Simulation summary

FeGeSbO6 in P-31c, no. 163 by r2SCAN+U -> single-crystal elastic constant C11 383 GPa, single-crystal elastic constant C12 167 GPa, single-crystal elastic constant C13 118 GPa, single-crystal elastic constant C33 253 GPa, single-crystal elastic constant C44 105 GPa, single-crystal elastic constant C15 -4.8 GPa